| Crystal | Space group | Method | Formation energy [eV atom⁻¹] |
|---|---|---|---|
| Ba2Au4ZnGaIn2 | C222, #21 | SOGGA | -0.49 |